Ti₅In₁₁ in P4mm was studied in r2SCAN+SOC, where its DOS within ~0.4 eV of E_F equals 0.502 states/eV per atom.
A zinc substitutional on aluminum (13-fold site) in Ru₅Al₆ in C2/m (1 in 18) was studied in HSE06 hybrid DFT, where its DOS within ~0.4 eV of E_F equals 0.416 states/eV per atom.